First-principles data

PBEsol on HSE06 geometries predicts that the B–B complex (B(Ga)–B(Ga)) in wurtzite gallium nitride (charge +1, spin 1/2, about C1 symmetry, nucleus: Ga with 4 N at 1.93 to 1.99 Å, 4.36 Å from the atom with the most spin) (remark: the isotropic part lacks core polarization) has an isotropic hyperfine parameter a(⁶⁹Ga) of 37.0 MHz and an anisotropic part (A∥ − a_iso)/2 of the ⁶⁹Ga hyperfine interaction of 9.61 MHz.